Simulation summary

crystal	system	theory	remark	result
gaseous Si(nBu)F3	name: butyltrifluorosilane	G0W0@ωB97X-D3(BJ)//ωB97X-D3(BJ)	-	binding energy of occupied level 7, counted from the highest, with levels of like energy grouped 15.3 eV; binding energy of occupied level 8, counted from the highest, with levels of like energy grouped 15.3 eV; binding energy of occupied level 9, counted from the highest, with levels of like energy grouped 15.8 eV; binding energy of occupied level 10, counted from the highest, with levels of like energy grouped 15.8 eV; binding energy of occupied level 11, counted from the highest, with levels of like energy grouped 16.6 eV; binding energy of occupied level 12, counted from the highest, with levels of like energy grouped 16.8 eV
the gas-phase protolysis Al(C2H5)3 + CH3SH → Al(C2H5)2(CH3S) + C2H6	-	transition-state theory with Eckart tunneling on PBE0-D3(BJ)//ωB97X-D3(BJ)	the same calculation in ωB97M-V missed its lab check on rates	log10 of the high-pressure-limit rate constant (cm³ molecule⁻¹ s⁻¹) at 100 °C -13.7; log10 of the high-pressure-limit rate constant (cm³ molecule⁻¹ s⁻¹) at 200 °C -13.9; log10 of the high-pressure-limit rate constant (cm³ molecule⁻¹ s⁻¹) at 300 °C -14.0; log10 of the high-pressure-limit rate constant (cm³ molecule⁻¹ s⁻¹) at 400 °C -14.1
AbC AbC-stacked PtSSe/SnS2 heterobilayer with PtSSe on top, ordered Se-Pt-S from the bottom	sites lettered from the bottom, anions in capitals, strained to a common lattice	rev-vdW-DF2	not checked against measurements; sensitive to the choice of valence shells	distance from the top atomic plane of the lower layer to the bottom atomic plane of the upper layer 2.892 Å
Sc- and F-doped o-Hf0.5Zr0.5O2 (Pca2₁), Sc on 3.12% of cation sites and F on 1.56% of anion sites	stress-free, one quasi-random Zr16Hf15ScO63F cell, lowest unconstrained path found for polarization reversal in 32 formula units	HSE06 on r²SCAN+rVV10 geometries	-	calculated band gap Eg (at the transition state) 5.7 eV